Calculated properties

r2SCAN meta-GGA predicts that the trigonal TlCrOsO6(11-20) surface (P312, No. 149) (5.1 Å film) has a maximum spin magnetic moment on a single atom of 1.136 Bohr magnetons.

DFT (PBEsol) predicts that trigonal Ba2MgSn6 (P-3m1, No. 164) has a calculated band-gap energy of 0.00 eV.

r2SCAN meta-GGA predicts that the O_i^{0} defect in cubic K2TaSnO6 (Fm-3m, No. 225) (30-atom cell) has a max. displacement of host atoms of 0.388 angstrom.

DFT (PBEsol) gives rhombohedral MnCo4Te6 (R-3, No. 148) (remark: not the ground state) a bulk modulus of 102 GPa.

r2SCAN+rVV10 gives the cubic AgAuPdSn(1 1 0) surface (F-43m, No. 216) (13.8 Å film) a calculated band-gap energy of 0.00 eV.

r2SCAN meta-GGA predicts that Co4ZnGa3 (P4/mmm) has an E_form of -0.13 eV per atom.

DFT (PBEsol) predicts that the full-Heusler MnRu2Sn(1 1 0) surface (6.5 Å film) (remark: not the ground state) has a calculated band-gap energy of 0.00 eV.

r2SCAN meta-GGA predicts that the (010) surface of Ba2CN2Br2 (C2/m) (11.5 Å film) has a conduction band minimum below the vacuum level of 1.19 eV.

HSE06 hybrid DFT predicts that V substituting for Nb in HfNb2C2 (C2/m) (1 in 14) has a density of states within about 0.4 eV of the Fermi energy of 0.249 states/eV per atom.

DFT (PBEsol) predicts that orthorhombic Mg2TiGeN4 (Pmn21, No. 31) has a m_h* (harmonic average over directions) of 1.453 m_0.

r2SCAN+D3(BJ) predicts that the Mn_Ge defect in tetragonal GeS2 (P42/nmc, No. 137) (1 in 8) (remark: doubtful) has an imaginary part of the refractive index at 589 nm of 0.173 and an imaginary part of the refractive index at 193 nm of 1.930.

r2SCAN+D3(BJ) predicts that the tetragonal Rh4Zn3Sb(1 0 0) surface (I4/mmm, No. 139) (8.6 Å film) has a surface energy γ of 1.99 J/m2.

HSE06 hybrid DFT gives the monoclinic HgZn3SSe3(0 1 0) surface (Cm, No. 8) (10.0 Å film) a surface energy γ of 0.30 J/m2.

mBEEF predicts that the orthorhombic W2Pt3Pd(1 1 0) surface (Pmm2, No. 25) (6.8 Å film) has a density of states within about 0.2 eV of the Fermi energy of 0.693 states/eV per atom.

MACE-MPA-0 (machine-learned potential) gives rhombohedral GeSi13 (R3m, No. 160) a c44 of 42.13 GPa, a Poisson's ratio ν_H in the Hill approximation of 0.261 and a Vickers hardness H_V from an empirical formula of 7.289 GPa.

DFT (PBEsol) predicts that trigonal Ta3Si5C8 (P3m1, No. 156) has an E_form of 0.03 eV per atom.

DFT-LDA predicts that the H_i^{0} defect in orthorhombic Pb3Sn2S5 (Immm, No. 71) (30-atom cell, from the pure elements) (remark: doubtful: it includes the strain energy of another functional's geometry) has a formation enthalpy of 1.05 eV.

WC gives the Ag_Mg^{0} defect in triclinic Mg2Sc3Ag3 (P-1, No. 2) (32-atom cell) a density of states within about 0.4 eV of the Fermi energy of 0.875 states/eV per atom.

HSE06 hybrid DFT predicts that Te substituting for As in Mg2Si2P3As (C2) (1 in 8) has a substitutional energy of 1.25 eV.

DFT (PBEsol) predicts that the tetragonal ordered ZnS0.8Te0.2(1 0 0) surface (I-4, No. 82) (13.0 Å film) has a calculated E_g (direct) of 1.742 eV.

DFT (PBEsol) gives the Ru_Ga^{0} defect in tetragonal RuGa (P4/mmm, No. 123) (under -1.5% of biaxial strain in the (001) plane, 32-atom cell) a density of states within about 0.4 eV of the Fermi energy of 0.891 states/eV per atom.

WC gives the N_i^{0} defect in tetragonal HfTi5Nb2N8 (I4/mmm, No. 139) (32-atom cell) a density of states within about 0.4 eV of the Fermi energy of 0.402 states/eV per atom.

r2SCAN meta-GGA gives the rhombohedral HNiOCl(0 1 0) surface (R3m, No. 160) (4.9 Å film) a surface energy γ of 0.54 J/m2.

r2SCAN meta-GGA gives hexagonal BaZnGa (P63/mmc, No. 194) an a-axis lattice constant of 4.385 angstrom, a unit cell dimension c of 10.33 angstrom, a crystallographic density D_x of 5.257 g cm⁻³, an average distance from each atom to its closest neighbor of 2.894 angstrom and a shortest interatomic distance d_min of 2.532 angstrom.